First-principles data

Formula	Case	Functional	Remark	0 K thermochemical limit for the reaction [eV]
reaction ZnCl2(OH2)(g) + e⁻ → ZnCl(OH2)(g) + Cl⁻(g)	-	PBE0-D3(BJ)//ωB97X-D3(BJ)	not checked against measurements	0.97
gas-phase ion-pair formation e⁻ + Cu(NMe2)2 → Cu(NMe2)⁺ + NMe2⁻ + e⁻	-	B2GP-PLYP-D3(BJ)//ωB97X-D3(BJ)	not checked against measurements; a structure keeps a stray imaginary mode	8.19
gas-phase dissociative electron attachment e⁻ + TiCp(OMe)3 → TiCp(OMe)2 + OCH3⁻	-	ωB97M-V//ωB97X-D3(BJ)	not checked against measurements	1.89
dissociative electron attachment to gas-phase Ni(NH2) giving Ni⁻ + NH2	-	CCSD(T)//ωB97X-D3(BJ)	not checked against measurements; spin-contaminated	1.70
the gas-phase ion-pair formation e⁻ + SnMeI3 → SnMeI2⁺ + I⁻ + e⁻	-	PBE0-D3(BJ)//ωB97X-D3(BJ)	not checked against measurements	6.83
dissociative electron ionisation of an isolated RhH(CO) molecule into Rh(CO)⁺, atomic hydrogen and 2 outgoing electrons	-	ωB97M-V//ωB97X-D3(BJ)	not checked against measurements; unsure, as CCSD(T) disagrees	10.32
gas-phase dissociative ionization e⁻ + BF3(thf) → BF2(thf)⁺ + F + 2 e⁻	thf: tetrahydrofuran	PBE0-D3(BJ)//ωB97X-D3(BJ)	not checked against measurements	11.88
gas-phase dissociative ionization e⁻ + SnMe(OMe)3 → SnMe(OMe)2 + OCH3⁺ (rearranged) + 2 e⁻	-	r2SCAN-D4//ωB97X-D3(BJ)	not checked against measurements	10.41